Calculated properties

Crystal & Space group & Method & Result \\
\hline
Ca3Fe4P4 & I-43m, cubic & r2SCAN & elastic stiffness C11 164 GPa; elastic stiffness C12 27.1 GPa; elastic stiffness C44 43.7 GPa \\
Ca2Rh4ZnGe3 & P-4m2, tetragonal & r2SCAN & elastic stiffness C11 177 GPa; elastic stiffness C12 85.8 GPa; elastic stiffness C13 111 GPa; elastic stiffness C33 174 GPa; elastic stiffness C44 38.0 GPa; elastic stiffness C66 51.0 GPa \\
Co2Ni2Ir5 & C2/m, monoclinic & r2SCAN & elastic stiffness C44 183 GPa; elastic stiffness C55 187 GPa; elastic stiffness C66 183 GPa; elastic stiffness C15 7.1 GPa; elastic stiffness C25 -7.3 GPa; elastic stiffness C35 5.2 GPa \\
Ag2TiTe3O12 & C2/m, monoclinic & r2SCAN & elastic stiffness C44 79.9 GPa; elastic stiffness C55 71.3 GPa; elastic stiffness C66 91.8 GPa; elastic stiffness C15 -19.0 GPa; elastic stiffness C25 5.3 GPa; elastic stiffness C35 -1.2 GPa \\